Calculated properties

When monoclinic Ba<sub>2</sub>SnGeO<sub>6</sub> [#4] is calculated with DFT-r2SCAN, the lowest optical phonon at the zone centre (negative if imaginary) is 41.63 cm⁻¹, the mean electronic relative permittivity is 3.262 and the long-wavelength refractive index (mean over directions) is 1.806.